Computed values

We ran HSE06 on Pb2ZnWO6 (I4/m, #87) and found that its length of lattice vector a is 5.619 Å, its cell length c is 8.115 Å, its theoretical density is 9.844 g/cm³, its nearest-neighbor distance averaged over all atoms is 2.078 Å, its shortest W–X distance (X in the first shell) is 1.919 Å and its maximum distance from W to its first-shell neighbors is 1.923 Å.
We ran HSE06 on Hg5Se4Te (R3m, #160) (+3% biaxial strain in the (0001) plane, other dimensions held) and found that its calculated band gap is 0.0 eV.
When LiYbSn (P-6m2, #187) is calculated with MACE-MPA-0 (machine-learned potential) (remark: without LO-TO splitting), the highest optical phonon frequency at Γ is 327 cm-1.
When W2TiTe6 (P-6m2, #187) is calculated with LAK (remark: doubtful: it includes the strain energy of another functional's geometry), the ΔEf is -0.2 eV per atom.
We ran BEEF-vdW on RhSi4O10 (P4/ncc) and found that its directional harmonic mean hole mass ⟨1/mh*⟩⁻¹ is 3.280 m_0 and its highest spin magnetic moment among all atomic sites is 1.694 μ_B.
When FeCo5Ga6 (Immm) is calculated with LDA, the DOS near EF (about ±0.4 eV) is 0.552 states/eV per atom.
When TaVSi6C8 (Pm) is calculated with r2SCAN, the shortest Ta–X distance (X in the first shell) is 2.042 Å and the maximum distance from Ta to its first-shell neighbors is 2.102 Å.
When Ba2ZnMg (Imm2) is calculated with r2SCAN, the cell volume per atom is 36 Å^3/atom.